Calculations on the recoil ejection of Br from the surface of initially bare Al(110), then modified (added Br: 2.2 per nm²) (kick along the outward normal to the Br atom, which has 1 Br-Al bond to the surface and is outermost, 0.90 nm² cell at 0 K, one trajectory after a recoil of 3.346 eV, the departing fragment being the kicked atoms with any ligands that hung on them, less any that have broken away) with r2SCAN molecular dynamics yield a kinetic energy associated with the fragment's normal velocity at 21.57 fs of 2.54 eV, a kinetic energy associated with the fragment's normal velocity at 40.65 fs of 1.72 eV, a kinetic energy associated with the fragment's normal velocity at 71.81 fs of 0.69 eV, a kinetic energy associated with the fragment's normal velocity at 124.84 fs of 0.87 eV, a kinetic energy associated with the fragment's normal velocity at 156 fs of 0.75 eV and a kinetic energy associated with the fragment's normal velocity at 239.95 fs of 0.47 eV.

Calculations on the recoil ejection of GaF from the surface of rearranged form of fluorinated β-Ga2O3(010), with terminal F and bridging F (kick along the outward normal to the group GaF as a whole with ligands that it shared with its neighbours, which has 2 Ga-O, 3 Ga-F and 1 F-Ga bonds to the surface and whose Ga lies 1.57 Å below the highest atom, 1.37 nm² cell at 0 K, one trajectory after a recoil of 14.49 eV, the departing fragment being the kicked atoms with any ligands that hung on them, less any that have broken away) with r2SCAN molecular dynamics yield a kinetic energy associated with the fragment's normal velocity at 112.87 fs of 0.96 eV, a kinetic energy associated with the fragment's normal velocity at 143.93 fs of 2.20 eV, a kinetic energy associated with the fragment's normal velocity at 164.51 fs of 2.99 eV, a kinetic energy associated with the fragment's normal velocity at 185.03 fs of 2.08 eV and a kinetic energy associated with the fragment's normal velocity at 211.72 fs of 1.42 eV.

Calculations on the recoil ejection of Cu from the surface of Cu(100), with half a layer of Cl in fourfold hollows (c(2×2)) (kick along the outward normal to the Cu atom, which has 8 Cu-Cu and 2 Cu-Cl bonds to the surface and lies 1.66 Å below the highest atom, 1.01 nm² cell at 0 K, one trajectory after a recoil of 6.634 eV, the departing fragment being the kicked atoms with any ligands that hung on them, less any that have broken away) with r2SCAN molecular dynamics yield a kinetic energy associated with the fragment's normal velocity at 13.2 fs of 5.96 eV, a kinetic energy associated with the fragment's normal velocity at 24.2 fs of 4.84 eV, a kinetic energy associated with the fragment's normal velocity at 38.9 fs of 4.09 eV, a kinetic energy associated with the fragment's normal velocity at 51.82 fs of 3.85 eV, a kinetic energy associated with the fragment's normal velocity at 68.02 fs of 3.37 eV and a kinetic energy associated with the fragment's normal velocity at 85.64 fs of 2.69 eV.